Computed values

rhombohedral gallium trifluoride (GaF₃) in R3̄c, No. 167 / DFT-PBEsol / static relative permittivity: 6.6
B1 magnesium selenide / DFT (LDA) / static relative permittivity: 16.9
chalcopyrite lithium selenogallate / DFT-PBEsol / static relative permittivity: 8.7
trigonal lead niobate (PbNb₂O₆) in P3̄1m, No. 162 / DFT-PBEsol / static relative permittivity: 43.7 [experimental value: PbNb2O6 (Amm2): static permittivity 225 (poled piezoelectric ceramic)]
rhombohedral aluminium carbide in R3̄m, No. 166 / DFT-PBEsol / static relative permittivity: 17.3
rhombohedral SrCAs₂ in R3̄m, No. 166 / DFT-PBEsol (remark: doubtful) / static relative permittivity: 18.5
cubic Al₄Sb₃As in P4̄3m, No. 215 / DFT (LDA) (remark: doubtful) / static relative permittivity: 13.2
cubic Ba₄SeS₃ in Pm3̄m, No. 221 / DFT-PBEsol / static relative permittivity: 15.0
CdZnS2 in P-4m2 / DFT-PBEsol / static relative permittivity: 9.6
rhombohedral MgZnSe₂ in R3m, No. 160 / DFT-PBEsol / static relative permittivity: 8.8
ScAl2GaN4 in R-3m / DFT-PBEsol / static relative permittivity: 32.9
GaAl2SbAs2 in I-4m2 / DFT-PBEsol (remark: doubtful) / static relative permittivity: 14.3